Simulation summary

According to PBEsol on HSE06 geometries, a Co_Al center in alpha-Al2O3 (space group R-3c, #167) (charge -2, spin 1, about C3 symmetry, nucleus: Al with 6 O at 1.80 to 2.08 Å, 2.72 Å from the atom with the most spin, mean of 3 alike) has a quadrupole coupling eQVzz/h of ²⁷Al of -2.94 MHz and a net spin on the atom (in its Voronoi cell) of -0.002 electrons.

According to HSE06, the Ca_Al–V_N complex in wurtzite AlN (space group P63mc, #186) (charge -1, spin 1/2, about C1 symmetry, nucleus: Al with 4 N at 1.89 to 1.91 Å, 3.02 Å from the atom with the most spin) has a quadrupole coupling eQVzz/h of ²⁷Al of 1.70 MHz, a field-gradient asymmetry η of 0.53, a net spin on the atom (in its Voronoi cell) of 0.008 electrons, a net s spin on the atom (in its PAW sphere) of 0.001 electrons, a net p spin on the atom (in its PAW sphere) of 0.002 electrons and a net d spin on the atom (in its PAW sphere) of 0.001 electrons.